| compound | space group | functional | remark | result |
|---|---|---|---|---|
| As2VZr | P6_3mc | AM05 | not the ground state | electronic DOS in a window of about ±0.2 eV centered on the Fermi energy 1.006 states/eV per atom; spin polarization near the Fermi level 55.88 %; highest spin moment of any atom 1.453 μB |
| Ti3W5 | I-4m2 | BEEF-vdW | - | electronic DOS in a window of about ±0.2 eV centered on the Fermi energy 1.119 states/eV per atom |